When ZrTiSe₂H₂Br₂ (space group R3m, #160) (2:2 superlattice) is calculated with LDA (remark: doubtful: it includes the strain energy of another functional's geometry), the formation enthalpy is -1.33 eV/atom. When Hf3Ru2Ir (space group P4/mmm) is calculated with r2SCAN, the formation enthalpy is -0.89 eV/atom.